amorphous oxide with a metal composition of In:Ga:Zn = 3:2:1, 36 In atoms, pristine, quenched model 4 / HSE06 on r²SCAN geometries (remark: such values missed their lab check, which had only other elements; a learned potential made the glass) / ¹¹⁵In C_Q magnitude averaged over all sites 221 MHz / average absolute ¹¹⁵In NQCC (C_Q) across the 14 sites bonded to 5 O atoms 208 MHz / average absolute ¹¹⁵In NQCC (C_Q) across the 20 sites bonded to 6 O atoms 220 MHz
amorphous In-Ga-Zn oxide (In:Ga:Zn = 3:1:1), 42 In atoms, defect-free, quenched sample 7 / HSE06 on r²SCAN geometries (remark: such values missed their lab check, which had only other elements; a learned potential made the glass) / ¹¹⁵In C_Q magnitude averaged over all sites 225 MHz / average absolute ¹¹⁵In NQCC (C_Q) across the 16 sites bonded to 5 O atoms 267 MHz / average absolute ¹¹⁵In NQCC (C_Q) across the 24 sites bonded to 6 O atoms 197 MHz